compound	space group	method	hole mass (harmonic mean over directions) [m_e]
Ca2S3Sn	P-3m1, no. 164	DFT-LDA	0.382